{"compound": "shandite-type Pd3Pb2S2", "method": "r2SCAN", "elastic modulus c11 [GPa]": 85.0, "elastic modulus c12 [GPa]": 48.8, "elastic modulus c13 [GPa]": 55.5, "elastic modulus c33 [GPa]": 126, "elastic modulus c44 [GPa]": 28.1, "elastic modulus c14 [GPa]": -3.6}
{"compound": "ScNi8In3", "space_group": "No. 156", "method": "r2SCAN", "3d-projected local density of states at the Fermi level per eV per scandium atom": 0.34, "3d-projected local density of states at the Fermi level per eV per nickel atom": 0.92, "5s-projected local density of states at the Fermi level per eV per indium atom": 0.11, "5p-projected local density of states at the Fermi level per eV per indium atom": 0.27}